First-principles data

compound & case & functional & remark & thermochemical threshold at 0 K [eV] \\
\hline
gas-phase dissociative ionization e⁻ + HNEtMe → C2H5⁺ + NHMe + 2 e⁻ & parent molecule: ethylmethylamine & ωB97M-V//ωB97X-D3(BJ) & - & 11.43 \\
appearance of O⁺ from gaseous WO$_{2}$Br under electron impact (co-products: WOBr + 2 e⁻) & - & ωB97M-V//ωB97X-D3(BJ) & not checked against measurements & 20.76 \\
appearance of I⁺ from gaseous HOI under electron impact (co-products: OH + 2 e⁻) & - & ωB97M-V//ωB97X-D3(BJ) & not checked against measurements & 12.25 \\
CO⁺ + RuH(CO) + 2e⁻ fragmentation channel of gas-phase RuH(CO)$_{2}$ under electron impact & - & CCSD(T)//ωB97X-D3(BJ) & not checked against measurements & 15.57 \\
gas-phase dissociative electron attachment e⁻ + TMDSO → CH3SiH(O)CH3⁻ + SiHMe2 & parent molecule: 1,1,3,3-tetramethyldisiloxane & B2GP-PLYP-D3(BJ)//ωB97X-D3(BJ) & not checked against measurements & 2.75 \\
the gas-phase dissociative ionization e⁻ + GeH(NMe2) → GeH + NMe2⁺ + 2 e⁻ & - & B2GP-PLYP-D3(BJ)//ωB97X-D3(BJ) & not checked against measurements; a ground state's spin is unsure; the ion is taken intact, though it has a lower isomer & 12.21 \\
electron-induced heterolytic cleavage MoClBr$_{2}$ → MoBr$_{2}$⁺ + Cl⁻ in the gas phase & - & r²SCAN-D4//ωB97X-D3(BJ) & not checked against measurements & 8.75 \\
SiHClI⁺ + Br + 2e⁻ channel in electron ionization of gaseous SiHClBrI & - & CCSD(T)//ωB97X-D3(BJ) & not checked against measurements & 11.37 \\
gas-phase dissociative ionization e⁻ + SeHMe → SeH + CH3⁺ + 2 e⁻ & - & B2GP-PLYP-D3(BJ)//ωB97X-D3(BJ) & not checked against measurements & 12.34 \\
the gas-phase dissociative electron attachment e⁻ + RhCp(py) → RhCp⁻ + pyridine & py: pyridine & r²SCAN-D4//ωB97X-D3(BJ) & not checked against measurements & 1.51 \\
dissociative (e,2e) reaction of gas-phase CH$_{3}$OO leading to atomic O and rearranged OCH$_{3}$⁺ & parent molecule: methylperoxyl radical & PBE0-D3(BJ)//ωB97X-D3(BJ) & not checked against measurements & 9.96 \\
Co(OAc)⁺ + OAc⁻ channel in the electron-impact ion-pair dissociation of gas-phase Co(OAc)$_{2}$ & - & ωB97M-V//ωB97X-D3(BJ) & not checked against measurements & 8.95 \\
gas-phase negative ion formation via e⁻ + SnF$_{2}$Cl$_{2}$ → SnF$_{2}$Cl + Cl⁻ & - & PBE0-D3(BJ)//ωB97X-D3(BJ) & not checked against measurements & -0.02 \\
gas-phase dissociative electron attachment e⁻ + NsBu2 → CH3CHNCH(CH3)CH2CH3 + C2H5⁻ & parent molecule: di-sec-butylaminyl radical & CCSD(T)//ωB97X-D3(BJ) & not checked against measurements & 0.97 \\
gas-phase dissociative electron attachment e⁻ + MoCp2(OH)2 → MoCp(OH)2⁻ + Cp & - & r²SCAN-D4//ωB97X-D3(BJ) & not checked against measurements & 1.59 \\
reaction TiCl$_{2}$(OH)$_{2}$(g) + e⁻ → TiCl$_{2}$(OH)⁻(g) + OH(g) & - & CCSD(T)//ωB97X-D3(BJ) & not checked against measurements; a large triples correction; a structure keeps a stray imaginary mode & 3.23 \\